Nb₆GaGe (Pm3̄, No. 200) was studied in HSE06 (remark: doubtful: it includes the strain energy of another functional's geometry), where its E_mix (ref. Nb₃Ge and Nb₃Ga, both Pm3̄n) equals 5.134 meV atom⁻¹.